* Zn6S4SeTe (space group P3m1): DFT-PBEsol cell volume per atom 21.1 Å³/atom
* ordered Ge0.5Si2.5N4 (space group I-4, no. 82): GFN1-xTB (tight binding) calculated Eg (direct) 4.875 eV
* ordered MgSe0.25Te0.75 (space group P3m1, no. 156), -0.5% biaxial strain in the (0001) plane: SevenNet-l3i5 (machine-learned potential) energy difference ΔE with respect to the unstrained lattice 0.324 meV per atom, ⟨σ∥⟩ (tension positive) -0.322 GPa
* W2Si3C5 (space group R3m, no. 160), +1% uniaxial strain along [0001]: DFT-PBE calculated electronic band gap 0.00 eV